tantalum vanadium nitride (Ta$_3$VN$_4$) (#187), (11$\bar{2}$0) surface, film thickness 7.2 Å by GGA-PBEsol → surface formation energy 3.32 J m⁻²
Ta$_3$Mo$_4$Cr intermetallic (#123), (1 1 0) surface, film thickness 8.9 Å by HSE → N(E) within ~0.2 eV of E$_F$ 0.575 states/eV per atom
Mg$_2$Ga intermetallic (#194), (0001) surface, film thickness 21.6 Å by r²SCAN (remark: doubtful) → electron work function 3.81 eV
Y$_4$RuIr$_2$ intermetallic (#166) by PET-OMAD-S (machine-learned potential) (remark: without LO-TO splitting) → highest-frequency Γ mode without LO–TO splitting 186 1/cm